First-principles data

Formula; Space group; Case; Functional; Remark; Result
hexagonal SiC (silicon carbide); P6₃mc, No. 186; Sc dopant on the Si sublattice at the C core of the 90° Shockley partial on the basal plane, 4H polytype, Burgers vector 1/3⟨1-100⟩, line along ⟨11-20⟩, glide plane (0001), core structure: glide set, with the double-period reconstruction, one defect per 12.3 Å of line; r2SCAN; this method missed its lab check in Si; "segregation energy to the dislocation for charge state -1, sign chosen so that positive means attraction 1.21 eV; segregation energy to the dislocation for charge state 0, sign chosen so that positive means attraction 1.82 eV"
cubic Si (silicon); Fd3̄m, No. 227; Pd_Si at a 60-degree perfect dislocation, Burgers vector 1/2⟨110⟩, line along ⟨110⟩, glide plane (111), core structure: glide set, with a 5/7 ring and its core atoms paired along the line, one defect per 15.4 Å of line; dielectric-dependent r2SCAN hybrid on r2SCAN geometries; the same calculation in r2SCAN missed its lab check; segregation energy to the dislocation for charge state 0, sign chosen so that positive means attraction 2.05 eV